{"compound": "Si2C", "space_group": "I-4m2", "system": "(100) surface, 9.7 Å film", "method": "r2SCAN+rVV10", "E_surf [J/m^2]": 1.7}